LiS (P63/mmc) by MACE-MPA-0 (machine-learned potential) => atomic volume 16 Å^3/atom
Cu1 Pd1 Sn4 (#123), using the PdAgSn₄ cell parameters by hybrid DFT (HSE06) => bulk modulus 53 GPa
Pb2BiI (R-3m) by DFT-LDA => bulk modulus 40 GPa
Si1 Te2 (#140) by DFT (PBEsol) => atomic volume 25 Å^3/atom